VIr3 [Pm-3m], Cd at the vanadium position (Cd_V), sublattice concentration 1/8 by HSE06 → N(E) within ~0.4 eV of EF 0.396 states/eV per atom
Co2AlSi2 [P-3m1], Sn at the Si position (SnSi), sublattice concentration 1/18 by PET-MAD-S 1.6 (machine-learned potential) → substitution energy E_sub 1.65 eV